Calculated properties

Crystal  Symmetry  Method  Remark  Enthalpy of formation [eV atom⁻¹]
CaPS₃  R3̄, rhombohedral  rVV10  -  -1.16
AgAlSiTe₂Se₂  C2, monoclinic  LDA  -  -0.33
RbNaZn2P2  P4mm  PBEsol  -  -0.38
La2CuSi  Amm2  N12  -  -0.52
Cu₃GeS₄  I4̄2m, tetragonal  rev-vdW-DF2  -  -0.44
ordered Mg₀.₄Zn₀.₆  R3̄m, rhombohedral  HSE06  -  0.03
scandium copper selenide ScCuSe₂  P4̄2₁m, tetragonal  PBEsol  -  -1.11
KNaN₂Cl  C2/m, monoclinic  LDA  doubtful: it includes the strain energy of another functional's geometry  -0.95
Sn₇S₂Se₂Te₃  C2/m, monoclinic  LDA  -  -0.39
ZrNbCSn  P3̄m1, trigonal  SG4  -  -0.75
rubidium lithium selenide RbLiSe  P6̄m2, hexagonal  HSE06  doubtful: it includes the strain energy of another functional's geometry  -1.25
SnSiSe₃  R3̄, rhombohedral  LDA  -  -0.23